Calculated properties

Ba₃AuGa (space group Fmmm)
functional: DFT (r2SCAN)
mean Bader charge on barium atoms: 1.00 e
mean Bader charge on gold atoms: -1.55 e
mean Bader charge on gallium atoms: -1.47 e

C₁₀H₁₀O₂S₂ (space group C2/c)
functional: r2SCAN+rVV10
dNN(C–H): 1.08 Å
dNN(C–O): 1.36 Å
dNN(C–S): 1.71 Å

Hf4AuInN2 (space group P-6m2)
functional: DFT (r2SCAN)
ρλ along the worst axis: 43.5 ×10⁻¹⁶ Ω m²

Ti₆Ni₁₆Si₇ (space group Fm3̄m)
functional: DFT (r2SCAN)
second-order elastic constant C11: 375 GPa
second-order elastic constant C12: 136 GPa
second-order elastic constant C44: 113 GPa

SrHfZrIr2 (space group I-4m2)
functional: DFT (r2SCAN)
mean ε2 over 800–2500 nm (interband only, no Drude term): 22

Y₂Au₃Sn₂ (space group R3̄m)
functional: DFT (r2SCAN)
plasma energy: 3.41 eV
root mean square (RMS) electron velocity on the Fermi surface: 5.41 ×10⁵ m/s
electrical resistivity times electron MFP: 24.1 ×10⁻¹⁶ Ω m²
lowest Drude plasma frequency: 2.64 eV
plasma frequency along the direction where it is highest: 3.73 eV
ρλ product along the best axis: 20.2 ×10⁻¹⁶ Ω m²

Pa₂O₃Br₄ (space group C2/m)
functional: r2SCAN+SOC
valence-band spin splitting Δv: 0.00 meV
valence-band linear Rashba/Dresselhaus spin-splitting coefficient: 0.00 eV Å
conduction-band spin splitting: 0.00 meV
spin-splitting coefficient α for conduction electrons: 0.00 eV Å

BaMgAl (space group I4/mmm)
functional: DFT (r2SCAN)
bare intraband plasma frequency ħω_p: 3.01 eV
lowest principal unscreened plasma frequency: 1.20 eV
ħω of the lowest plasmon: 9.77 eV
Q_LSP (−ε′/ε″) at 633 nm: 0.19
solar absorptivity of the opaque material: 43 %
visible transmittance T_vis at a film thickness of 10 nm: 26 %